DFT results

formula & space group & functional & remark & theoretical band gap [eV] \\
\hline
Y$_2$MoO$_{12}$Se$_3$ & P$\bar{1}$ & HSE06 & - & 4.17 \\
PtGeTe & P2$_1$3 & G0W0 with spin-orbit coupling & - & 0.65 \\
PtMnF$_6$ & R$\bar{3}$ & HSE06 & - & 3.06 \\
AlScCO & R$\bar{3}$m & HSE06 & - & 1.18 \\
Rb3In2Sb2 & Immm & PBEsol & - & 0.00 \\
aluminate sodalite Al$_6$Sr$_4$O$_{12}$Se & - & HSE06 & - & 4.12 \\
Dy$_2$CsCl$_7$ & Pnma & r2SCAN+rVV10 & 4f levels left out & 4.95 \\
Sc$_3$BiS$_6$ & P2$_1$/m & HSE06 & - & 2.42 \\